## bare W(110) surface, surface W atom (bonded to 10 W, and to O and Cl of the adsorbate; 0.1 Å above the adsorbate-free surface's top heavy atom) beside the adsorbed product of the step MoO2Cl* → MoO2* + Cl* (earlier: MoO2Cl2 dissociates at its bond to Cl), coverage = 0.88/nm2
RPBE ΔSCF on r²SCAN+rVV10 geometries results
remark: its lab check passed, but had no case like this; the product may have lower forms
W 4f7/2 binding energy (referenced to the Fermi level, calibrated to one measured line): 31.64 eV
W 4f7/2 chemical shift referenced to the substrate's own W 4f7/2 line: 0.25 eV